DFT results

[PBE] Hf3ZrSe5Te3 [Pm], neutral Te vacancy (site 2 of 3), 24-atom cell (remark: doubtful: the moment doesn't fit the electron count, so bands are partly filled on this k-mesh): total spin moment m_s of the cell = 1.002 μB, maximum spin magnetic moment on a single atom = 0.357 μB